Computed values

| Compound | Symmetry | System | measured | Theory | Result |
|---|---|---|---|---|---|
| chalcopyrite CuAlS2 | I-42d | - | band gap = 3.35 eV (chalcopyrite) | HSE06+D3 | calculated bandgap 3.13 eV |
| O8 Sr3 V2 | R-3m | - | - | BSE on r²SCAN | linear dichroism in O K-edge XAS 1.51 Mb; BSE core-exciton binding energy of the first O K-edge peak 2.9 eV |
| As3 Mg2 P1 Sn2 | C2 | - | - | G0W0 with spin-orbit coupling | calculated bandgap 1.62 eV |
| Cd1 H2 Ho2 | I4/mmm | - | - | r2SCAN | ΔE_f -0.66 eV atom⁻¹ |
| Ba1 Li2 S4 Si1 | I-42m | - | - | r²SCAN+rVV10 | G-modulus 25 GPa; E 63 GPa |
| Mg3CdSe4 | Pmn21 | carriers: holes, per-atom: 0.1 | - | r2SCAN | r2SCAN superconducting transition temperature at a doping of 0.1 holes per atom 0.7 K; T_c (anisotropic, r2SCAN, 0.1 holes/atom) 0.7 K; electron-phonon coupling strength calculated with r2SCAN at a hole concentration of 0.1 per atom 0.55; ω_log (r2SCAN, 0.1 holes/atom) 4.7 meV |
| Ir2 Mg3 Y4 | P2/m | - | - | LDA | volume per atom 23.5 Å3/atom |
| Ca1 F6 Mn1 | R-3 | - | - | r2SCAN | volume per atom 13.8 Å3/atom |
| N4 Zr3 | Pnma | - | - | HSE06, with r²SCAN's spin-orbit correction | calculated band gap energy E_g of the photodiode material 1.98 eV |
| K2 Sn1 Te4 Zn1 | I-42m | - | - | r²SCAN+rVV10 | bulk modulus K 22 GPa |
| Ba1 O10 P2 V2 | P21/c | - | - | r²SCAN+U | magnetization M 0.00 μ_B/atom |
| Sr2LaTa3O11 | Immm | - | - | HSE06 | calculated direct band gap 4.72 eV; calculated band gap with SOC 4.55 eV; ρ 7.04 g/cm³; energy relative to the most stable decomposition products 19 meV/atom |